crystal	space group	system	functional	remark	result
Li2Cu5Si4O14	P-1	-	r2SCAN+U	-	max. atomic moment 0.73 μB; magnetization 0.00 T; ferromagnetic stabilization energy relative to the lowest competing magnetic order -6 meV per magnetic atom
(101)-oriented OsS2 surface	Pnnm	-	r2SCAN	-	surface formation energy 1.27 J m-2
Zr2N	P4_2/mnm	-	RPBE	−3.38 eV on another face	DFT-RPBE CO adsorption energy -2.075 eV
(110)-oriented YRu2SiC surface	Cmcm	-	r2SCAN+rVV10	-	workfunction 3.31 eV
Pm15LuSe8O48	P1	-	HSE06	4f levels left out	calculated Eg (with SOC) 4.81 eV
CaZn15Si16As16P16	C2	-	r2SCANh	-	V/N 20.4 Å^3/atom
Ba8Sr8Ga16O39(O2)	P1	spin-unpolarized	r2SCAN	-	ΔHf -2.51 eV/atom
Cu4S3I	P3m1	-	r2SCAN+rVV10	-	net spin moment 0.00 μB/atom